{"compound": "V2TaSi6", "space_group": "C222", "method": "r²SCAN", "remark": "metallic, and in good metals electrons carry most of the heat", "electronic thermal conductivity from the Wiedemann–Franz law at 300 K [W m-1 K-1]": 17, "bulk modulus divided by modulus of rigidity": 1.21, "speed of sound (longitudinal) [km s⁻¹]": 7.94, "v_t [km s⁻¹]": 4.98, "average sound velocity [km s⁻¹]": 5.48, "Θ_D [K]": 691, "κ_min [W m-1 K-1]": 1.8}
{"compound": "Al2Ti5C3 MAX phase", "method": "r²SCAN", "remark": "metallic, and in good metals electrons carry most of the heat", "electronic thermal conductivity from the Wiedemann–Franz law at 300 K [W m-1 K-1]": 46, "bulk modulus divided by modulus of rigidity": 1.20, "speed of sound (longitudinal) [km s⁻¹]": 8.97, "v_t [km s⁻¹]": 5.63, "average sound velocity [km s⁻¹]": 6.20, "Θ_D [K]": 782, "κ_min [W m-1 K-1]": 2.0}
{"compound": "Al12W", "space_group": "Im-3", "method": "r²SCAN", "remark": "metallic, and in good metals electrons carry most of the heat", "electronic thermal conductivity from the Wiedemann–Franz law at 300 K [W m-1 K-1]": 31, "bulk modulus divided by modulus of rigidity": 1.51, "speed of sound (longitudinal) [km s⁻¹]": 6.80, "v_t [km s⁻¹]": 4.04, "average sound velocity [km s⁻¹]": 4.47, "Θ_D [K]": 523, "κ_min [W m-1 K-1]": 1.3}
{"compound": "Ga2SrBaGe2", "space_group": "P6_3/mmc", "method": "r²SCAN", "remark": "metallic, and in good metals electrons carry most of the heat", "electronic thermal conductivity from the Wiedemann–Franz law at 300 K [W m-1 K-1]": 5.4, "bulk modulus divided by modulus of rigidity": 1.30, "speed of sound (longitudinal) [km s⁻¹]": 4.26, "v_t [km s⁻¹]": 2.62, "average sound velocity [km s⁻¹]": 2.89, "Θ_D [K]": 289, "κ_min [W m-1 K-1]": 0.60}
{"compound": "Sn4PtIr", "space_group": "P4/mmm", "method": "r²SCAN", "remark": "metallic, and in good metals electrons carry most of the heat", "electronic thermal conductivity from the Wiedemann–Franz law at 300 K [W m-1 K-1]": 72, "bulk modulus divided by modulus of rigidity": 3.00, "speed of sound (longitudinal) [km s⁻¹]": 3.98, "v_t [km s⁻¹]": 1.91, "average sound velocity [km s⁻¹]": 2.15, "Θ_D [K]": 229, "κ_min [W m-1 K-1]": 0.55}
{"compound": "SmAu2Si2", "space_group": "I4/mmm", "method": "r²SCAN", "remark": "metallic, and in good metals electrons carry most of the heat", "electronic thermal conductivity from the Wiedemann–Franz law at 300 K [W m-1 K-1]": 46, "bulk modulus divided by modulus of rigidity": 2.32, "speed of sound (longitudinal) [km s⁻¹]": 4.31, "v_t [km s⁻¹]": 2.25, "average sound velocity [km s⁻¹]": 2.52, "Θ_D [K]": 283, "κ_min [W m-1 K-1]": 0.70}
{"compound": "ZrAgZn", "space_group": "P-6m2", "method": "r²SCAN", "remark": "metallic, and in good metals electrons carry most of the heat", "electronic thermal conductivity at 300 K from the Wiedemann–Franz law (PBEsol) [W m-1 K-1]": 20, "bulk modulus divided by modulus of rigidity": 2.62, "speed of sound (longitudinal) [km s⁻¹]": 4.49, "v_t [km s⁻¹]": 2.26, "average sound velocity [km s⁻¹]": 2.53, "Θ_D [K]": 289, "κ_min [W m-1 K-1]": 0.74}
{"compound": "Ta2YN4", "space_group": "Cmcm", "method": "r²SCAN", "remark": "metallic, and in good metals electrons carry most of the heat", "electronic thermal conductivity at 300 K from the Wiedemann–Franz law (PBEsol) [W m-1 K-1]": 6.0, "bulk modulus divided by modulus of rigidity": 1.63, "speed of sound (longitudinal) [km s⁻¹]": 6.88, "v_t [km s⁻¹]": 4.00, "average sound velocity [km s⁻¹]": 4.44, "Θ_D [K]": 582, "κ_min [W m-1 K-1]": 1.6}
{"compound": "BaRh2Sb", "space_group": "R-3m", "method": "r²SCAN+rVV10", "remark": "metallic, and in good metals electrons carry most of the heat", "charge-carrier thermal conductivity LσT at 300 K calculated with r²SCAN [W m-1 K-1]": 22, "bulk modulus divided by modulus of rigidity": 2.60, "speed of sound (longitudinal) [km s⁻¹]": 3.72, "v_t [km s⁻¹]": 1.88, "average sound velocity [km s⁻¹]": 2.10, "Θ_D [K]": 216, "κ_min [W m-1 K-1]": 0.50}
{"compound": "Mo2W2Nb3", "space_group": "R-3m", "method": "r²SCAN", "remark": "metallic, and in good metals electrons carry most of the heat", "electronic thermal conductivity from the Wiedemann–Franz law at 300 K [W m-1 K-1]": 130, "bulk modulus divided by modulus of rigidity": 2.65, "speed of sound (longitudinal) [km s⁻¹]": 5.53, "v_t [km s⁻¹]": 2.77, "average sound velocity [km s⁻¹]": 3.11, "Θ_D [K]": 363, "κ_min [W m-1 K-1]": 0.95}
{"compound": "TiHfCAs", "space_group": "P6_3mc", "method": "r²SCAN", "remark": "metallic, and in good metals electrons carry most of the heat", "electronic thermal conductivity from the Wiedemann–Franz law at 300 K [W m-1 K-1]": 16, "bulk modulus divided by modulus of rigidity": 1.69, "speed of sound (longitudinal) [km s⁻¹]": 5.96, "v_t [km s⁻¹]": 3.42, "average sound velocity [km s⁻¹]": 3.80, "Θ_D [K]": 463, "κ_min [W m-1 K-1]": 1.2}
{"compound": "Au3Ag", "space_group": "I4/mmm", "method": "r²SCAN", "remark": "metallic, and in good metals electrons carry most of the heat", "electronic thermal conductivity from the Wiedemann–Franz law at 300 K [W m-1 K-1]": 220, "bulk modulus divided by modulus of rigidity": 5.68, "speed of sound (longitudinal) [km s⁻¹]": 3.22, "v_t [km s⁻¹]": 1.22, "average sound velocity [km s⁻¹]": 1.38, "Θ_D [K]": 158, "κ_min [W m-1 K-1]": 0.47}
{"compound": "Sn2AsTe", "space_group": "R-3m", "method": "r²SCAN+rVV10", "remark": "metallic, and in good metals electrons carry most of the heat", "charge-carrier thermal conductivity LσT at 300 K calculated with r²SCAN [W m-1 K-1]": 17, "bulk modulus divided by modulus of rigidity": 2.73, "speed of sound (longitudinal) [km s⁻¹]": 3.62, "v_t [km s⁻¹]": 1.80, "average sound velocity [km s⁻¹]": 2.01, "Θ_D [K]": 200, "κ_min [W m-1 K-1]": 0.44}
{"compound": "NiAs-type SnIr", "method": "r²SCAN", "remark": "metallic, and in good metals electrons carry most of the heat", "electronic thermal conductivity from the Wiedemann–Franz law at 300 K [W m-1 K-1]": 75, "bulk modulus divided by modulus of rigidity": 2.72, "speed of sound (longitudinal) [km s⁻¹]": 4.40, "v_t [km s⁻¹]": 2.18, "average sound velocity [km s⁻¹]": 2.45, "Θ_D [K]": 271, "κ_min [W m-1 K-1]": 0.67}
{"compound": "Nb3Ta2Zr", "space_group": "P4/mmm", "method": "r²SCAN", "remark": "metallic, and in good metals electrons carry most of the heat", "electronic thermal conductivity at 300 K from the Wiedemann–Franz law (PBEsol) [W m-1 K-1]": 18, "bulk modulus divided by modulus of rigidity": 4.07, "speed of sound (longitudinal) [km s⁻¹]": 4.38, "v_t [km s⁻¹]": 1.88, "average sound velocity [km s⁻¹]": 2.13, "Θ_D [K]": 238, "κ_min [W m-1 K-1]": 0.64}
{"compound": "Heusler Ru2MnGa", "space_group": "Fm-3m", "method": "r²SCAN", "remark": "metallic, and in good metals electrons carry most of the heat", "electronic thermal conductivity at 300 K from the Wiedemann–Franz law (PBEsol) [W m-1 K-1]": 23, "bulk modulus divided by modulus of rigidity": 1.71, "speed of sound (longitudinal) [km s⁻¹]": 6.25, "v_t [km s⁻¹]": 3.58, "average sound velocity [km s⁻¹]": 3.98, "Θ_D [K]": 501, "κ_min [W m-1 K-1]": 1.3}